Computed values

TASK predicts that interstitial H near the Al₂O₃/GaN(0001) interface (1.3 Å from interface 1 on the GaN side, Ga-polar GaN(0001)/Al₂O₃, bound to 1 N in the +1 charge state and 1 Ga in the -1 state) (remark: one site in one model; shallow levels aren't counted; its depth differs with its charge) has a stable charge with the Fermi level at the VBM of GaN of 1 e and a stable charge with the Fermi level at the CBM of GaN of -1 e.